Computed values

Task: estimate the LDA result for Ba<sub>5</sub>SnS<sub>6</sub>(010) in #12 (19.9 Å thick film).
Answer: electron affinity 1.55 eV

Q: What does r2SCAN give for Ti<sub>3</sub>Ni<sub>13</sub> in #187 (remark: doubtful)?
A: The G<sub>H</sub> is 91.41 GPa, the isotropic Young's modulus in the Voigt–Reuss–Hill (VRH) scheme is 239.5 GPa, the second-order elastic constant C<sub>11</sub> is 348.2 GPa, the second-order elastic constant C<sub>12</sub> is 154.3 GPa, the second-order elastic constant C<sub>13</sub> is 125.5 GPa and the second-order elastic constant C<sub>33</sub> is 383.5 GPa.